Computed values

compound & space group & theory & result \\
\hline
MgAl2TiO6 & R3, no. 146 & DFT (r2SCAN) & ΔHf -3.23 eV per atom \\
h-TbInO3 & - & DFT (r2SCAN) & Bader volume averaged over Tb sites 13.8 Å^3; Bader volume averaged over In sites 13.5 Å^3; Bader volume averaged over O sites 14.4 Å^3 \\